Calculated properties

At the hybrid DFT (HSE06) level, the titanium palladium silicide Ti$_{3}$Pd$_{4}$Si$_{4}$ (Immm, #71) shows an electronic DOS in a window of about ±0.4 eV centered on the Fermi energy of 0.303 states/eV per atom. According to r²SCAN+rVV10, VMo$_{3}$Se$_{3}$Te$_{5}$ (P3m1, #156) (under 3 GPa) has an electronic DOS in a window of about ±0.4 eV centered on the Fermi energy of 0.148 states/eV per atom, a spin polarisation in the vicinity of the Fermi level of -6.82 % and a largest local spin magnetic moment μ$_{spin}$ of 1.053 Bohr magnetons. At the DFT (r2SCAN) level, intermetallic Fe$_{2}$Co$_{9}$Pd (P3m1, #156) (-2% uniaxial deformation along [0001]) shows an electronic DOS in a window of about ±0.4 eV centered on the Fermi energy of 0.822 states/eV per atom, a spin polarisation in the vicinity of the Fermi level of -68.35 % and a largest local spin magnetic moment μ$_{spin}$ of 2.841 Bohr magnetons. At the TPSS level, intermetallic Nb$_{8}$AlCo$_{3}$Mo$_{4}$ (Pm$\bar{3}$m, #221) shows an electronic DOS in a window of about ±0.4 eV centered on the Fermi energy of 0.746 states/eV per atom, a spin polarisation in the vicinity of the Fermi level of 17.39 % and a largest local spin magnetic moment μ$_{spin}$ of 1.045 Bohr magnetons. According to TM, intermetallic Sc$_{4}$Hf$_{2}$TlIn (P4/mmm, #123) (under biaxial strain of +1.5% in the (001) plane) has an electronic DOS in a window of about ±0.4 eV centered on the Fermi energy of 1.011 states/eV per atom. According to DFT-PBEsol, the strontium chromium oxide SrCr$_{2}$O$_{5}$ (P2$_{1}$/m, #11) (in the SrV$_{2}$O$_{5}$ lattice) has an electronic DOS in a window of about ±0.4 eV centered on the Fermi energy of 0.424 states/eV per atom, a spin polarisation in the vicinity of the Fermi level of 16.26 %, a G$_{H}$ of 38.35 GPa, a Young's modulus (Voigt–Reuss–Hill average) of 96.56 GPa, a largest local spin magnetic moment μ$_{spin}$ of 1.649 Bohr magnetons and a Poisson's ratio (Hill) of 0.259. According to mBEEF, intermetallic Ti$_{5}$In$_{11}$ (P4mm, #99) has an electronic DOS in a window of about ±0.4 eV centered on the Fermi energy of 0.502 states/eV per atom. According to TM, intermetallic FePtPd$_{3}$Ir$_{3}$ (Pmm2, #25) (↑↑ spin arrangement) has an electronic DOS in a window of about ±0.4 eV centered on the Fermi energy of 1.114 states/eV per atom, a spin polarisation in the vicinity of the Fermi level of 2.05 % and a largest local spin magnetic moment μ$_{spin}$ of 3.040 Bohr magnetons. According to DFT (r2SCAN), In$_{2}$C$_{3}$P$_{6}$ (Cmmm, #65) has an electronic DOS in a window of about ±0.4 eV centered on the Fermi energy of 0.318 states/eV per atom, a G$_{H}$ of 7.73 GPa, a Young's modulus (Voigt–Reuss–Hill average) of 21.22 GPa, a Poisson's ratio (Hill) of 0.372, a polycrystalline P-wave velocity of 3.374 km s⁻¹ and a polycrystalline transverse sound velocity of 1.523 km s⁻¹. According to DFT-PBEsol, the tantalum tungsten sulfide TaWS$_{5}$ (C2/c, #15) (under 3 GPa) has an electronic DOS in a window of about ±0.4 eV centered on the Fermi energy of 0.521 states/eV per atom. At the r²SCAN-L level, the manganese boride Mn$_{2}$B (Fddd, #70) shows an electronic DOS in a window of about ±0.4 eV centered on the Fermi energy of 0.997 states/eV per atom. According to HSE12s, Fe2CoMn3 (P2/m) (at 12 GPa) has an electronic DOS in a window of about ±0.4 eV centered on the Fermi energy of 0.333 states/eV per atom and a largest local spin magnetic moment μ$_{spin}$ of 3.781 Bohr magnetons. At the LAK level, CrAl2 (Pnma) (spins alternating (010) planes) shows an electronic DOS in a window of about ±0.4 eV centered on the Fermi energy of 0.425 states/eV per atom and a largest local spin magnetic moment μ$_{spin}$ of 3.223 Bohr magnetons. According to DFT-PBEsol, intermetallic TiSn$_{2}$ (Fddd, #70) has an electronic DOS in a window of about ±0.4 eV centered on the Fermi energy of 0.756 states/eV per atom, a G$_{H}$ of 38.57 GPa, a Young's modulus (Voigt–Reuss–Hill average) of 99.93 GPa, a Poisson's ratio (Hill) of 0.295, a polycrystalline P-wave velocity of 4.266 km s⁻¹ and a polycrystalline transverse sound velocity of 2.299 km s⁻¹. According to DFT (r2SCAN), AgNiB$_{2}$F$_{8}$ (P$\bar{3}$m1, #164) (remark: doubtful: the average over energy may be far from the value at the Fermi level itself, and can even change the other way) has an electronic DOS in a window of about ±0.4 eV centered on the Fermi energy of 0.301 states/eV per atom. According to DFT (r2SCAN), C$_{14}$H$_{10}$N$_{4}$S$_{4}$ (C2/m, #12) (-3.6% uniaxial deformation along [001]) has an electronic DOS in a window of about ±0.4 eV centered on the Fermi energy of 0.169 states/eV per atom.